α-cristobalite SiO2(101) with 4.9 single silanols per nm², O atom (in C10H10O3Y; bonded to 2 O) of the adsorbed product of the step O-Y(C5H5)2* + O3 → O-Y(C5H5)(C5H5O3)* (earlier: YCp3 binds at O-H and loses Cp as CpH), coverage 0.61 per nm² / PBEsol ΔSCF on r²SCAN+rVV10 geometries (remark: its lab check passed, but had no case like this; the product may have lower forms; less sure, as electrons probably drifted into a level that the hole pulls down) / core-level O 1s binding energy (from the vacuum level of the adsorbate-free surface, calibrated to one measured line): 539.93 eV / core-level O 1s binding-energy shift (relative to the substrate's own line): 1.99 eV
CaF2 in Fm-3m, O on F's site next to a vacancy of F, charge -1, C2v symmetry, local vibrational mode: the 3rd highest of 3 / RPBE at r²SCAN's lattice (remark: may lie within the host's longitudinal optical band) / harmonic wavenumber: 460 cm-1
elementary step Si2Cl6* → SiCl2SiCl3* + Cl* on NiSi(111) (Ni/Si termination, CH2CHCH2 precoverage 1.7 nm⁻²), periodic surface cell of 1.16 square nanometres / r²SCAN+rVV10//rev-vdW-DF2 (remark: the same calculation in rev-vdW-DF2 missed its lab check on clean surfaces' barriers) / activation barrier from the adsorbed reactant: 0.72 eV / energy of the transition state relative to the gas-phase reactant: 0.06 eV / energy of the transition state less that on the clean surface, both relative to the gas: 0.11 eV
H abstraction from (CH3)2NNH2* forming CH3N(CH2)NH2* and H* on Ru(0001) functionalized with 2.5 acac per nm², 1.59 nm² cell, acac: acetylacetonate / harmonic transition-state theory on r²SCAN+rVV10//rev-vdW-DF2 (remark: the same calculation in rev-vdW-DF2 missed its lab check on clean surfaces' barriers; any barrier to entering the layer is left out; may be too fast, as any rise to the separated fragments isn't counted) / log10 of the reaction probability per collision from the gas (300 °C, if the layer doesn't block it): 0.0
rutile GeO2 in P42/mnm, Ga on Ge's site next to interstitial H, charge 0, atom: O with 2 Ge at 1.86 Å and 1 Ga at 1.94 Å, 1.9 Å from the defect / r²SCAN / Bader charge of O (ground state): -1.30 e / change in the Bader charge of O (from the perfect crystal): -0.01 e
Si dangling-bond defect of the Si_2O≡Si type near the interface of Al2O3 on Si(001), 0.6 Å into the Si from interface 2, the lower (001) face of Si against Al2O3, total charge 0, reaction: Si• + HF → Si-F + H / LC-ωPBE + transition-state theory with a kT/h prefactor (remark: one path at one site in one model; the released atom ends up bonded, not free; an end point may not be fully relaxed; more than one step, with one saddle converged; not checked against measurements) / log10 of the zero-point-corrected reverse rate per second (at 125 °C): -11.4 / log10 of the zero-point-corrected reverse rate per second (at 400 °C): -1.2
β-ZrF4(100) slab with one ZrF4 unit added, reaction ZrBr* + 3 F* → ZrF3Br(g) at the added Zr atom (originally bonded to 6 F), in-plane supercell area: 1.54 nm2 / RPBE//r²SCAN+rVV10 (remark: not checked against measurements) / desorption energy of the etch product: -0.37 eV
monoclinic HfO2, Li in an interstitial position next to In incorporated on the Hf sublattice (Li_i–In_Hf), charge -1, spin 1/2, about C1 symmetry, nucleus: Hf with 7 O at 2.07 to 2.24 Å and 1 Li at 2.53 Å, with the most spin / r²SCAN on HSE06 geometries (remark: hardly checked against measurements for such a metal; this charge is never the stable one; the orbital term is left out, and may be large; the isotropic part lacks core polarization) / isotropic ¹⁷⁷Hf hyperfine coupling a: -30.1 MHz / axial ¹⁷⁷Hf hyperfine coupling b (A∥ = a + 2b): 5.97 MHz
hydroxylated monoclinic ZrO2 (001) facet with 7.5 μ-OH groups per nm², surface O atom (bonded to 2 Zr, and to Al of the adsorbate; 0.6 Å below the adsorbate-free surface's top heavy atom) beside the adsorbed product of the step O-H* + AlMe2Cl → O-AlMeCl* + CH4, at a coverage of 0.93/nm² / r²SCAN on r²SCAN+rVV10 geometries (remark: the product may have lower forms) / Bader charge of O (ground state): -1.45 e / Bader charge of O (with the core hole, counting its charge): -0.87 e
non-crystalline HfSiO4, reaction Si-O + CH3OH → Si-OCH3 + H-O of one molecule with one Si-O bond, 3 typical bonds, averaged / PBE0-D3(BJ) on r²SCAN+rVV10 geometries (remark: the same calculation in r2SCAN+rVV10 missed its lab check on reaction energies; a learned potential made the glass; the search is unsure in glasses with a metal; at some sites the attacked bond doesn't fully break) / reaction energy (from the free gas and the empty glass, negative if favourable): 0.80 eV
AlH adsorbed on Al/Cu-terminated θ-CuAl2(101) / optB88-vdW//rev-vdW-DF2 (remark: the same calculation in rev-vdW-DF2 missed its lab check) / formation energy (against Al(s) and H2(g)): 0.04 eV
Fe-Al compound FeAl in Pm-3m, (211) cleavage, cleaved between atomic layers 1.16 Å apart, each surface terminated by both Fe and Al / r²SCAN (remark: a lower, probably false magnetic state was set aside) / density of broken bonds: 81.0 per nm² / longitudinal elastic stiffness along the plane's normal: 387 GPa
product complex for the gas-phase ligand-exchange reaction PtH3F3 + AlH3 → PtH4F2 + AlH2F, triplet electronic state / ωB97X-D3(BJ) / F-Al distance (shorter additional bond between the two reactants): 1.77 Å / F-Al Mayer bond order (shorter additional bond between the two reactants): 0.72 / F-Al distance (longer additional bond between the two reactants): 1.79 Å / F-Al Mayer bond order (longer additional bond between the two reactants): 0.69 / total Hirshfeld charge on the first reactant's atoms: -0.34 e / net spin population on the first reactant's atoms: 0.80
W(110)(2×1)-O at half-monolayer coverage, threefold-hollow sites, recoil ejection of W from the surface, single MD trajectory, 11.22 eV outward normal recoil of W (10 W-W, 1 W-O surface bonds, depth 1.20 Å below the top atom), cell area 1.13 nm², 0 K / r²SCAN molecular dynamics / gain in potential energy (at 162.68 fs): 9.27 eV / gain in potential energy (at 210.68 fs): 9.73 eV / gain in potential energy (at 270.68 fs): 9.62 eV
individual W atom on the (110) surface of Ag / transition-state theory on RPBE with r²SCAN+rVV10's prefactor (remark: the same calculation in r2SCAN+rVV10 missed its lab check on barriers; the adatom is metastable, as it's lower once it enters or rearranges the surface; the prefactor is assumed, and may be tenfold off; only a scale, as the barrier is under 3 kT) / rate per path of exchange with a surface atom (25 °C): 2.7e+11 s⁻¹ / rate per path of exchange with a surface atom (100 °C): 4.1e+11 s⁻¹ / rate per path of exchange with a surface atom (250 °C): 6.9e+11 s⁻¹ / rate per path of exchange with a surface atom (400 °C): 9.1e+11 s⁻¹
one Cl atom replacing one O atom in a-InGaZnO4 at a reduced density of 5.53 g/cm³, 3-fold O site, pre-defect distances 1.81/1.90 Å to Ga and 2.14 Å to In / r²SCAN (remark: a learned potential made the glass; not checked against measurements; one site in one model) / reaction energy of filling the O vacancy (negative if favourable) (from ½Cl2, charge 0 when empty and +1 when filled, Fermi level at the conduction band minimum): -2.21 eV / reaction energy of filling the O vacancy (negative if favourable) (from ½Cl2, charge +2 when empty and +1 when filled, Fermi level at the conduction band minimum): -1.51 eV
conversion of adsorbed Ir(cod) and adsorbed O into adsorbed Ir(cyclo[CCH2CH2CHCHCH2CH2CH]) and adsorbed OH on iridium(100), cod: 1,5-cyclooctadiene / RPBE//rev-vdW-DF2 / activation barrier from the separately adsorbed reactants: 1.21 eV
polar orthorhombic (Pca21) ZrO2 with Sn on 6.25% of the cation sites, on a (111) polar-phase template at +2% epitaxial strain, in its own energetically favored orientation, one Zr30Sn2O64 quasirandom configuration / r²SCAN+rVV10 / volume per cation site: 34.71 Å³ / mean in-plane stress (positive if tensile): 5.3 GPa
gas-phase dissociative ionization of the YCl3–tetrahydrofuran complex to the THF radical cation, neutral YCl3 and 2 electrons, thf: tetrahydrofuran / B2GP-PLYP-D3(BJ)//ωB97X-D3(BJ) (remark: not checked against measurements) / thermochemical threshold energy at 0 K: 11.03 eV
amorphous InZnO_x (In/Zn = 1/2), Zn atom (bonded to 5 O; to 4 O without the defect; 2.47 Å from the defect) at interstitial H (charge -1; as a hydroxyl; nearest metals Zn at 2.5 Å, Zn at 2.5 Å, In at 2.7 Å, In at 2.9 Å and Zn at 3.0 Å) / LAK on r²SCAN geometries (remark: such values missed their lab check; a learned potential made the glass; it may ionize in a larger cell; metals trap two of the electrons, and in HSE06 such forms are almost never as stable as charge +1; includes a lasting rearrangement of the glass; the sign means little, as η is near 1) / quadrupole coupling C_Q of ⁶⁷Zn: 9.6 MHz
amorphous InZnO_x (In/Zn = 2/1), O atom (bonded to 3 In and 1 Zn; 2.97 Å from the defect) at interstitial H (charge -1; as a hydroxyl; nearest metals In at 2.4 Å, In at 2.5 Å, In at 2.6 Å, Zn at 2.6 Å and In at 2.9 Å) / LAK on r²SCAN geometries (remark: such values missed their lab check; a learned potential made the glass; the structure isn't a minimum in HSE06; it may ionize in a larger cell; metals trap two of the electrons, and in HSE06 such forms are almost never as stable as charge +1; includes a lasting rearrangement of the glass; the sign means little, as η is near 1) / quadrupole coupling C_Q of ¹⁷O: 1.73 MHz
P in Cmce, A17 structure with a shortest and b longest, sheared along [101] on (010), other stresses relaxed / optB88-vdW / true shear stress (at 1.4% shear strain): 0.06 GPa / true shear stress (at 3.5% shear strain): 0.15 GPa / true shear stress (at 7% shear strain): 0.35 GPa / true shear stress (at 10.5% shear strain): 0.52 GPa / true shear stress (at 12.2% shear strain): 0.56 GPa / true shear stress (at 14% shear strain): 0.57 GPa
zinc blende GaP, Pd incorporated on the Ga sublattice (PdGa), N↑ − N↓ equivalent to 2 μB at q = +1 and 3 μB at q = 0 / HSE (remark: the spin is unsure; from an extrapolated curve; such barriers missed their lab check, and real ones can be far lower) / classical capture barrier from the configuration-coordinate curves (hole capture at charge 0): 0.01 eV
MoC in P-6m2, In on C's site / RPBE on r²SCAN geometries (remark: not checked against measurements) / solution energy (against bulk In and diamond): 9.20 eV